[r2SCAN] Pb3Zn2SeTe4 in C2/m: hole eff. mass (directional harmonic avg.) = 0.414 m0
[PBEsol] Hf2TiGeO8 in P2, -1.5% uniaxial deformation along [001] (remark: doubtful): hole eff. mass (directional harmonic avg.) = 2.390 m0
[r2SCAN+D3(BJ)] GeHfO4 in P63mc (remark: doubtful): hole eff. mass (directional harmonic avg.) = 2.957 m0
[LDA] SrZn2P2 in P-3m1, +1.5% [11-20]/[0001] shear strain: hole eff. mass (directional harmonic avg.) = 0.207 m0, E_strained − E_unstrained = 0.573 meV/atom, tangential stress = 0.635 GPa
[PBE+D3(BJ)] SnSiO4 in C2, +2.4% biaxial strain in the (010) plane: hole eff. mass (directional harmonic avg.) = 4.375 m0, average in-plane normal stress (+ tensile, − compressive) = 1.431 GPa
[r2SCAN] YIn3Ga2N6 in P3m1: hole eff. mass (directional harmonic avg.) = 1.202 m0
[optB86b-vdW] Zr3SiO8 in P2/m: hole eff. mass (directional harmonic avg.) = 2.143 m0
[PBEsol] LiBO2 in P21/c, -1% biaxial strain in the (001) plane (remark: doubtful): hole eff. mass (directional harmonic avg.) = 2.053 m0